Computed values

We ran r2SCAN on Be$_3$Zn$_3$P$_4$ (space group Pm, No. 6) and found that its atomic volume is 16 Å3/atom.
When Ti3NiN (space group Cmcm) is calculated with r2SCAN, the net magnetic moment μ is 0.0 μ_B/atom.
We ran r2SCAN on Zn3GeO5 (space group P21/c) and found that its atomic volume is 12 Å3/atom.
We ran r2SCAN on PtAlNbO$_6$ (space group P2/m, No. 10) and found that its net magnetic moment μ is 0.0 μ_B/atom.